DFT results

amorphous phase of InGaZnO4 (3 K/ps quench), O atom (of a hydroxyl; neighbours Ga at 1.91 Å (which has 5 O), In at 2.31 Å (3 O); H at 0.967 Å; 0.97 Å from the defect) at interstitial H (charge -1; as a hydroxyl; nearest metals Ga at 2.4 Å, In at 2.6 Å, Ga at 2.7 Å, Ga at 2.9 Å and Zn at 3.1 Å)
functional: r²SCAN
remark: not checked against measurements; a learned potential made the glass; metals trap two of the electrons, and in HSE06 such forms are almost never as stable as charge +1; without the cell's charged background, about 0.2 eV higher per unit of positive charge; with the core hole its sign may differ
initial-state oxygen 1s core-electron binding energy minus its mean value in the film without defects: 0.09 eV
initial-state ΔBE(O 1s) vs. the same atom without the defect: 0.29 eV